Calculated properties

| Compound | Space group | Theory | Theoretical minimum direct energy gap [eV] |
|---|---|---|---|
| Rb2K2AgAuAs2 | Pm | HSE06 hybrid DFT | 1.772 |